First-principles data

One triplet O2 molecule in a-Si4O5N2 was studied in transition-state theory on PBE0-D3(BJ) on r2SCAN+rVV10 geometries (remark: not checked against measurements; a learned potential made the glass; the search can miss sites where the gas takes an electron or reacts; uncertain by an order of magnitude or more; a real film may be far more permeable), where its log10 permeability in mol/(m s Pa) at 25 °C (dilute-gas limit, median of 5 cells) equals -40.8, its log10 permeability in mol/(m s Pa) at 200 °C (dilute-gas limit, median of 5 cells) equals -31.3, its log10 permeability in mol/(m s Pa) at 400 °C (dilute-gas limit, median of 5 cells) equals -26.5 and its log10 permeability in mol/(m s Pa) at 900 °C (dilute-gas limit, median of 5 cells) equals -21.5.
One H2O molecule in amorphous HfSiO4 was studied in transition-state theory on r2SCAN+rVV10 (remark: not checked against measurements; a learned potential made the glass; for the intact gas, which may also react with the glass; uncertain by an order of magnitude or more; a real film may be far more permeable; in some cells a lower path may be missing, or the barrier is only a lower bound for its path, or the gas only turns or shifts at the saddle, or one of the path's saddles is unconfirmed, so the barrier may be too low), where its log10 permeability in mol/(m s Pa) at 200 °C (dilute-gas limit, median of 5 cells) equals -20.1, its log10 permeability in mol/(m s Pa) at 400 °C (dilute-gas limit, median of 5 cells) equals -18.8 and its log10 permeability in mol/(m s Pa) at 900 °C (dilute-gas limit, median of 5 cells) equals -17.4.
Within transition-state theory on r2SCAN+rVV10, one triplet O2 molecule in organosilicate glass (SiCOH) with two methyl groups to three Si (modelled as Si27C18O45H54) (remark: not checked against measurements; the glass is a bond-switching model; the search can miss sites where the gas takes an electron or reacts; uncertain by an order of magnitude or more; a real film may be far more permeable; in some cells what the saddle joins is unconfirmed, or the top is approximate, as no saddle converged, or the gas only turns or shifts at the saddle) is found to have a log10 permeability in mol/(m s Pa) at 25 °C (dilute-gas limit, median of 5 cells) of -16.3, a log10 permeability in mol/(m s Pa) at 200 °C (dilute-gas limit, median of 5 cells) of -15.6 and a log10 permeability in mol/(m s Pa) at 400 °C (dilute-gas limit, median of 5 cells) of -15.0.
Within transition-state theory on r2SCAN+rVV10, one H2O molecule in a-SiO_x with x = 1.75 (simulation cell: Si40O70) (remark: not checked against measurements; the glass is a bond-switching model; may hold only below about 10^3 Pa; uncertain by an order of magnitude or more; a real film may be far more permeable) is found to have a log10 permeability in mol/(m s Pa) at 25 °C (dilute-gas limit, median of 5 cells) of -21.4.
One H2O molecule in methyl-terminated OSG (SiCOH) with Me/Si = 1.0 (Si22C22O33H66 cell) (at one cell's bottleneck, centred 1.62 Å from the nearest atom of the undisturbed glass, closest contact H to O 1.94 Å) was studied in transition-state theory on r2SCAN+rVV10 (remark: not checked against measurements; the glass is a bond-switching model; may hold only below about 10^4 Pa; uncertain by an order of magnitude or more; a real film may be far more permeable), where its log10(P in mol/m/s/Pa) for the given cell, dilute-gas regime, 25 °C equals -13.4.
Within transition-state theory on r2SCAN on r2SCAN+rVV10 geometries, one HCl molecule in densified amorphous SiO2 (remark: not checked against measurements; the glass is a bond-switching model; for the intact gas, which may also react with the glass; uncertain by an order of magnitude or more; a real film may be far more permeable; in some cells the top is approximate, as no saddle converged) is found to have a log10 permeability in mol/(m s Pa) at 25 °C (dilute-gas limit, median of 5 cells) of -60.2, a log10 permeability in mol/(m s Pa) at 200 °C (dilute-gas limit, median of 5 cells) of -43.9, a log10 permeability in mol/(m s Pa) at 400 °C (dilute-gas limit, median of 5 cells) of -35.6 and a log10 permeability in mol/(m s Pa) at 900 °C (dilute-gas limit, median of 5 cells) of -27.1.
Within transition-state theory on r2SCAN+rVV10, one H2O molecule in a-SiO_x with x = 1.5 (simulation cell: Si44O66) (at one cell's bottleneck, in a ring of 10 Si and 9 O atoms, centred 2.52 Å from the nearest atom of the undisturbed glass, closest contact H to O 1.76 Å) (remark: not checked against measurements; the glass is a bond-switching model; uncertain by an order of magnitude or more; a real film may be far more permeable) is found to have a log10(P in mol/m/s/Pa) for the given cell, dilute-gas regime, 200 °C of -13.9, a log10(P in mol/m/s/Pa) for the given cell, dilute-gas regime, 400 °C of -14.2 and a log10(P in mol/m/s/Pa) for the given cell, dilute-gas regime, 900 °C of -14.4.
Within transition-state theory on r2SCAN+rVV10, one NH3 molecule in amorphous SiOCN with 11 at.% H (Si40O40N18C10H14 model) (at one cell's bottleneck, in a ring of 8 Si, 1 C, 2 N and 5 O atoms, centred 2.03 Å from the nearest atom of the undisturbed glass, closest contact H to H 2.07 Å) (remark: not checked against measurements; the glass is a bond-switching model; uncertain by an order of magnitude or more; a real film may be far more permeable) is found to have a log10(P in mol/m/s/Pa) for the given cell, dilute-gas regime, 200 °C of -18.0 and a log10(P in mol/m/s/Pa) for the given cell, dilute-gas regime, 400 °C of -17.1.
Within transition-state theory on r2SCAN+rVV10, one H2 molecule in amorphous organosilicate dielectric (SiCOH) with a CH2 bridge fraction of 0.25 (model composition Si32C16O48H32) (at one cell's bottleneck, in a ring of 9 Si, 3 C and 6 O atoms, centred 1.06 Å from the nearest atom of the undisturbed glass, closest contact H to H 1.94 Å) (remark: not checked against measurements; the glass is a bond-switching model; uncertain by an order of magnitude or more; a real film may be far more permeable) is found to have a log10(P in mol/m/s/Pa) for the given cell, dilute-gas regime, 25 °C of -22.2, a log10(P in mol/m/s/Pa) for the given cell, dilute-gas regime, 200 °C of -18.8 and a log10(P in mol/m/s/Pa) for the given cell, dilute-gas regime, 400 °C of -17.1.
One He atom in a-Al2O3 (at one cell's bottleneck, in a ring of 4 Al and 4 O atoms, centred 1.91 Å from the nearest atom of the undisturbed glass, closest contact He to O 2.05 Å) was studied in transition-state theory on r2SCAN+rVV10 (remark: not checked against measurements; a learned potential made the glass; uncertain by an order of magnitude or more; a real film may be far more permeable), where its log10(P in mol/m/s/Pa) for the given cell, dilute-gas regime, 25 °C equals -40.6, its log10(P in mol/m/s/Pa) for the given cell, dilute-gas regime, 200 °C equals -30.6 and its log10(P in mol/m/s/Pa) for the given cell, dilute-gas regime, 400 °C equals -25.6.
One He atom in a-Ta2O5 was studied in transition-state theory on r2SCAN+rVV10 (remark: not checked against measurements; a learned potential made the glass; uncertain by an order of magnitude or more; a real film may be far more permeable; in some cells the barrier is only a lower bound for its path), where its log10 permeability in mol/(m s Pa) at 25 °C (dilute-gas limit, median of 5 cells) equals -27.7, its log10 permeability in mol/(m s Pa) at 200 °C (dilute-gas limit, median of 5 cells) equals -22.4 and its log10 permeability in mol/(m s Pa) at 400 °C (dilute-gas limit, median of 5 cells) equals -19.7.
One He atom in hydrogenated amorphous silicon carbide (SiC:H) with 42% H (modelled as Si40C44H60) (at one cell's bottleneck, centred 1.83 Å from the nearest atom of the undisturbed glass, closest contact He to H 1.92 Å) was studied in transition-state theory on r2SCAN+rVV10 (remark: not checked against measurements; the glass is a bond-switching model; uncertain by an order of magnitude or more; a real film may be far more permeable), where its log10(P in mol/m/s/Pa) for the given cell, dilute-gas regime, 25 °C equals -19.2, its log10(P in mol/m/s/Pa) for the given cell, dilute-gas regime, 200 °C equals -17.0 and its log10(P in mol/m/s/Pa) for the given cell, dilute-gas regime, 400 °C equals -15.8.
One Kr atom in fluorosilicate glass (SiOF) with 7% F (modelled as Si36F8O68) (at one cell's bottleneck, in a ring of 8 Si and 8 O atoms, centred 2.41 Å from the nearest atom of the undisturbed glass, closest contact Kr to O 2.83 Å) was studied in transition-state theory on r2SCAN+rVV10 (remark: not checked against measurements; the glass is a bond-switching model; may hold only below about 10^5 Pa; uncertain by an order of magnitude or more; a real film may be far more permeable), where its log10(P in mol/m/s/Pa) for the given cell, dilute-gas regime, 25 °C equals -26.6.
Within transition-state theory on r2SCAN+rVV10, one HF molecule in hydrogenated amorphous carbon (a-C:H) with 36% H (modelled as C96H54) (at one cell's bottleneck, in a ring of 17 C atoms, centred 1.6 Å from the nearest atom of the undisturbed glass, closest contact F to H 1.91 Å) (remark: not checked against measurements; the glass is a bond-switching model; may hold only below about 10^2 Pa; uncertain by an order of magnitude or more; a real film may be far more permeable) is found to have a log10(P in mol/m/s/Pa) for the given cell, dilute-gas regime, 25 °C of -26.4.
Within transition-state theory on r2SCAN+rVV10, one HF molecule in H-free amorphous silicon oxycarbide with 9 at.% C (Si42C10O64 model) (at one cell's bottleneck, in a ring of 7 Si and 7 O atoms, centred 2.3 Å from the nearest atom of the undisturbed glass, closest contact H to O 1.57 Å) (remark: not checked against measurements; the glass is a bond-switching model; may hold only below about 10^3 Pa; for the intact gas, which may also react with the glass; uncertain by an order of magnitude or more; a real film may be far more permeable) is found to have a log10(P in mol/m/s/Pa) for the given cell, dilute-gas regime, 25 °C of -15.0.
Within transition-state theory on r2SCAN on r2SCAN+rVV10 geometries, one Ar atom in borosilicate glass with four B to 15 Si (modelled as Si30B8O72) (remark: not checked against measurements; the glass is a bond-switching model; uncertain by an order of magnitude or more; a real film may be far more permeable) is found to have a log10 permeability in mol/(m s Pa) at 200 °C (dilute-gas limit, median of 5 cells) of -26.2, a log10 permeability in mol/(m s Pa) at 400 °C (dilute-gas limit, median of 5 cells) of -22.6 and a log10 permeability in mol/(m s Pa) at 900 °C (dilute-gas limit, median of 5 cells) of -18.9.
One N2 molecule in amorphous Al2SiO5 (at one cell's bottleneck, in a ring of 3 Al, 3 Si and 6 O atoms, centred 1.59 Å from the nearest atom of the undisturbed glass, closest contact N to O 2.37 Å) was studied in transition-state theory on r2SCAN+rVV10 (remark: not checked against measurements; a learned potential made the glass; bonds of the glass change; uncertain by an order of magnitude or more; a real film may be far more permeable), where its log10(P in mol/m/s/Pa) for the given cell, dilute-gas regime, 25 °C equals -58.6, its log10(P in mol/m/s/Pa) for the given cell, dilute-gas regime, 200 °C equals -42.7, its log10(P in mol/m/s/Pa) for the given cell, dilute-gas regime, 400 °C equals -34.7 and its log10(P in mol/m/s/Pa) for the given cell, dilute-gas regime, 900 °C equals -26.4.
Within transition-state theory on PBE0-D3(BJ) on r2SCAN+rVV10 geometries, one NO molecule in Si36N22C28H54 model of a-SiCN:H at 39 at% H (remark: not checked against measurements; the glass is a bond-switching model; the search can miss sites where the gas takes an electron or reacts; uncertain by an order of magnitude or more; a real film may be far more permeable; in some cells the barrier is only a lower bound for its path, or the top is approximate, as no saddle converged) is found to have a log10 permeability in mol/(m s Pa) at 25 °C (dilute-gas limit, median of 5 cells) of -20.3, a log10 permeability in mol/(m s Pa) at 200 °C (dilute-gas limit, median of 5 cells) of -18.4 and a log10 permeability in mol/(m s Pa) at 400 °C (dilute-gas limit, median of 5 cells) of -17.4.
Within transition-state theory on rev-vdW-DF2 on r2SCAN+rVV10 geometries, one NO molecule in a-Si:H (10% H, H12Si108 cell) (remark: not checked against measurements; a learned potential made the glass; the search can miss sites where the gas takes an electron or reacts; for the intact gas, which may also react with the glass; may be too low, as a cell with no path isn't counted; uncertain by an order of magnitude or more; a real film may be far more permeable; in some cells the gas reacts beyond the saddle) is found to have a log10 of the permeability in mol/(m s Pa) (dilute gas, 25 °C, median from one cell) of -34.7, a log10 of the permeability in mol/(m s Pa) (dilute gas, 200 °C, median from one cell) of -27.6 and a log10 of the permeability in mol/(m s Pa) (dilute gas, 400 °C, median from one cell) of -23.9.
Within transition-state theory on r2SCAN+rVV10, one CO2 molecule in organosilicate glass (SiCOH) with one methyl group to three Si (modelled as Si30C10O55H30) (at one cell's bottleneck, in a ring of 11 Si and 11 O atoms, centred 2.1 Å from the nearest atom of the undisturbed glass, closest contact O to H 2.34 Å) (remark: not checked against measurements; the glass is a bond-switching model; may hold only below about 10^5 Pa; uncertain by an order of magnitude or more; a real film may be far more permeable) is found to have a log10(P in mol/m/s/Pa) for the given cell, dilute-gas regime, 25 °C of -21.3.
One CO molecule in hydrogenated amorphous silicon carbonitride (SiCN:H) with 21% H (modelled as Si46N32C26H28) (at one cell's bottleneck, in a ring of 9 Si, 4 C and 5 N atoms, centred 1.4 Å from the nearest atom of the undisturbed glass, closest contact O to H 1.93 Å) was studied in transition-state theory on r2SCAN+rVV10 (remark: not checked against measurements; the glass is a bond-switching model; for the intact gas, which may also react with the glass; uncertain by an order of magnitude or more; a real film may be far more permeable), where its log10(P in mol/m/s/Pa) for the given cell, dilute-gas regime, 25 °C equals -51.9, its log10(P in mol/m/s/Pa) for the given cell, dilute-gas regime, 200 °C equals -38.5 and its log10(P in mol/m/s/Pa) for the given cell, dilute-gas regime, 400 °C equals -31.7.
Within transition-state theory on r2SCAN+rVV10, one HF molecule in Si28B6P4O75 model of BPSG with three B and two P for every 14 Si (remark: not checked against measurements; the glass is a bond-switching model; for the intact gas, which may also react with the glass; uncertain by an order of magnitude or more; a real film may be far more permeable) is found to have a log10 permeability in mol/(m s Pa) at 200 °C (dilute-gas limit, median of 5 cells) of -14.0, a log10 permeability in mol/(m s Pa) at 400 °C (dilute-gas limit, median of 5 cells) of -14.3 and a log10 permeability in mol/(m s Pa) at 900 °C (dilute-gas limit, median of 5 cells) of -14.5.
Within transition-state theory on r2SCAN+rVV10, one NH3 molecule in amorphous SiBCN with 8 at.% H (Si28B24N54C8H10 model) (at one cell's bottleneck, centred 1.47 Å from the nearest atom of the undisturbed glass, closest contact H to N 1.93 Å) (remark: not checked against measurements; the glass is a bond-switching model; for the intact gas, which may also react with the glass; the gas only turns or shifts at the saddle; counted from a lower form of the glass; a lower path may be missing; uncertain by an order of magnitude or more; a real film may be far more permeable) is found to have a log10(P in mol/m/s/Pa) for the given cell, dilute-gas regime, 200 °C of -42.5 and a log10(P in mol/m/s/Pa) for the given cell, dilute-gas regime, 400 °C of -34.5.
One Kr atom in SiN:H (amorphous, H content 20 at.%, model Si44N62H26) was studied in transition-state theory on rev-vdW-DF2 on r2SCAN+rVV10 geometries (remark: not checked against measurements; the glass is a bond-switching model; uncertain by an order of magnitude or more; a real film may be far more permeable), where its log10 permeability in mol/(m s Pa) at 25 °C (dilute-gas limit, median of 5 cells) equals -83.6, its log10 permeability in mol/(m s Pa) at 200 °C (dilute-gas limit, median of 5 cells) equals -58.1 and its log10 permeability in mol/(m s Pa) at 400 °C (dilute-gas limit, median of 5 cells) equals -45.2.
Within transition-state theory on r2SCAN+rVV10, one H2 molecule in a-TiO2 (at one cell's bottleneck, in a ring of 5 Ti and 5 O atoms, centred 1.64 Å from the nearest atom of the undisturbed glass, closest contact H to O 1.85 Å) (remark: not checked against measurements; a learned potential made the glass; for the intact gas, which may also react with the glass; a lower path may be missing; uncertain by an order of magnitude or more; a real film may be far more permeable) is found to have a log10(P in mol/m/s/Pa) for the given cell, dilute-gas regime, 25 °C of -45.3, a log10(P in mol/m/s/Pa) for the given cell, dilute-gas regime, 200 °C of -33.6 and a log10(P in mol/m/s/Pa) for the given cell, dilute-gas regime, 400 °C of -27.7.
Within transition-state theory on PBE0-D3(BJ) on r2SCAN+rVV10 geometries, one He atom in non-crystalline SiO2 with 1 mol of OH per 6 mol of Si (simulation cell Si36O75H6) (remark: not checked against measurements; the glass is a bond-switching model; uncertain by an order of magnitude or more; a real film may be far more permeable) is found to have a log10 permeability in mol/(m s Pa) at 25 °C (dilute-gas limit, median of 5 cells) of -17.3, a log10 permeability in mol/(m s Pa) at 200 °C (dilute-gas limit, median of 5 cells) of -15.8 and a log10 permeability in mol/(m s Pa) at 400 °C (dilute-gas limit, median of 5 cells) of -15.0.